{"compound": "Cs2PbO3", "space_group": "Cmc21", "method": "HSE03", "calculated VBM–CBM gap [eV]": 2.46}
{"compound": "ordered W0.5Mo0.5Se0.5Te1.5", "space_group": "#156", "system": "(0001) in-plane biaxial strain of -2.25%", "method": "HSE06@PBE", "calculated VBM–CBM gap [eV]": 1.05}
{"compound": "ordered W0.5Mo0.5Te2", "space_group": "#187", "system": "(0001) in-plane biaxial strain of -3%", "method": "PBEsol", "calculated VBM–CBM gap [eV]": 0.58}
{"compound": "IrCoSi2", "space_group": "#4", "system": "-1.2% strain applied along the [001] axis", "method": "PBE", "calculated VBM–CBM gap [eV]": 0.00}
{"compound": "ordered AlAs0.5Sb0.5", "space_group": "#156", "system": "+1.5% strain applied along the [1-100] axis", "method": "GW (G₀W₀@PBE)", "calculated VBM–CBM gap [eV]": 0.83}
{"compound": "ordered In0.5Ga0.5Sb0.5As0.5", "space_group": "#156", "method": "HSE06", "calculated VBM–CBM gap [eV]": 0.00}
{"compound": "LaLuO3", "space_group": "#167", "method": "vdW-DF2", "calculated VBM–CBM gap [eV]": 3.86, "experiment": "LaLuO3 (perovskite, Pnma): optical gap 5.6 eV"}
{"compound": "Hf3SiO8", "space_group": "#65", "method": "PBE0", "calculated VBM–CBM gap [eV]": 5.20}